First-principles data

Task: estimate the r²SCAN result for a Ga substitutional in alpha-germanium (using measured cell parameters, net charge -1) (remark: such values missed their lab check; one k-point can split like atoms by about 0.3 eV).
Answer: initial-state Ge 2p binding-energy shift from the perfect crystal (mean over 4 atoms 2.4 Å from the defect's centre) -0.56 eV and initial-state Ge 2p binding-energy shift from the perfect crystal (mean over 11 atoms 4.0 Å from the defect's centre) -0.25 eV

Task: estimate the r²SCAN result for the N-vacancy pair (N_O–v_O) in tetragonal germanium dioxide (q = +1) (remark: such values missed their lab check).
Answer: initial-state Ge 2p binding-energy shift from the perfect crystal (mean over 2 atoms 1.6 Å from the defect's centre) 0.36 eV, initial-state O 1s binding-energy shift from the perfect crystal (mean over 4 atoms 2.4 Å from the defect's centre) 0.30 eV, initial-state Ge 2p binding-energy shift from the perfect crystal (one atom 3.1 Å from the defect's centre) 0.11 eV, initial-state O 1s binding-energy shift from the perfect crystal (mean over 2 atoms 3.3 Å from the defect's centre) 0.54 eV, initial-state Ge 2p binding-energy shift from the perfect crystal (one atom 3.3 Å from the defect's centre) 0.70 eV and initial-state O 1s binding-energy shift from the perfect crystal (mean over 4 atoms 3.5 Å from the defect's centre) 0.69 eV

Task: estimate the r²SCAN result for a Ni interstitial in zinc blende Si0.5Ge0.5 (chemically ordered alloy, defect charge 0) (remark: such values missed their lab check; one k-point can split like atoms by about 0.3 eV).
Answer: initial-state Ge 2p binding-energy shift from the perfect crystal (mean over 3 atoms 2.4 Å from the defect's centre) -0.01 eV, initial-state Ge 2p binding-energy shift from the perfect crystal (mean over 3 atoms 3.4 Å from the defect's centre) -0.02 eV, initial-state Ge 2p binding-energy shift from the perfect crystal (one atom 3.9 Å from the defect's centre) 0.02 eV and initial-state Ge 2p binding-energy shift from the perfect crystal (mean over 3 atoms 4.6 Å from the defect's centre) 0.05 eV